Computed values

r2SCAN meta-GGA run on orthorhombic SrCaPd₂Sn₄ (Amm2) (remark: metallic, and in good metals electrons carry most of the heat) finished: bulk over shear modulus = 2.39, longitudinal sound speed = 3.63 km/s, transverse sound speed = 1.88 km/s, mean sound speed = 2.10 km/s, Debye temperature = 216 K, minimum lattice thermal conductivity = 0.49 W/(m K)
r2SCAN meta-GGA run on cubic terbium hexaboride (TbB₆) (Pm-3m) (remark: metallic, and in good metals electrons carry most of the heat) finished: bulk over shear modulus = 1.98, longitudinal sound speed = 7.49 km/s, transverse sound speed = 4.11 km/s, mean sound speed = 4.58 km/s, Debye temperature = 639 K, minimum lattice thermal conductivity = 1.9 W/(m K) [measured: Debye temperature = 690 K]
r2SCAN meta-GGA run on cubic CuMn₄AlSe₈ (F-43m) (remark: metallic, and in good metals electrons carry most of the heat) finished: bulk over shear modulus = 3.15, longitudinal sound speed = 4.39 km/s, transverse sound speed = 2.07 km/s, mean sound speed = 2.33 km/s, Debye temperature = 250 K, minimum lattice thermal conductivity = 0.62 W/(m K)
r2SCAN+U run on monoclinic CaCrF₅ (C2/c) finished: bulk over shear modulus = 2.28, longitudinal sound speed = 6.40 km/s, transverse sound speed = 3.37 km/s, mean sound speed = 3.76 km/s, Debye temperature = 464 K, minimum lattice thermal conductivity = 1.3 W/(m K)